Calculated properties

r2SCAN+rVV10 with HSE06 band edges predicts that Al(111) in contact with MgO(110) has an electron barrier of 2.19 eV.
r2SCAN+rVV10 gives Ti3AlC2(0001) on top of BAs(110) (remark: this method failed a lab check: work of separation) a work of separation of 3.63 J/m².
r2SCAN predicts that BiInHf2O8 [P2] has a volume of 13 Å³ per atom.
r2SCAN+rVV10 gives FeAl6(001) on top of AlN(10-10) (remark: this method failed a lab check: work of separation) a work of separation of 1.97 J/m².